First-principles data

Compound & Case & Method & Remark & Largest change in C-H bond length on adsorption [angstrom] \\
\hline
HfCp2Me2 adsorbed on bare β-Mo2N(001) & associative (non-dissociative) adsorption at 0.69 nm⁻² & r2SCAN+rVV10 & partly dissociated, with a bond stretched by over 18%; the surface is metastable, as it has a lower form & 0.060 \\